Task: estimate the r2SCAN+U result for Ni2ScSbO6 (R3).
Answer: electric field gradient Vzz at Sc 0.99 ×10²¹ V/m², scandium electric field gradient (EFG) asymmetry parameter 0.00, Sc quadrupolar coupling constant CQ (absolute value) 5.28 MHz, position of the highest-frequency peak in the scandium NQR spectrum 1.13 MHz, electric field gradient Vzz at Sb 1.32 ×10²¹ V/m² and antimony electric field gradient (EFG) asymmetry parameter 0.00

Task: estimate the r2SCAN result for Ga₆ZnCa (P4/mmm, tetragonal).
Answer: ε1 at 633 nm -4.9 and imaginary permittivity ε″ at 633 nm 27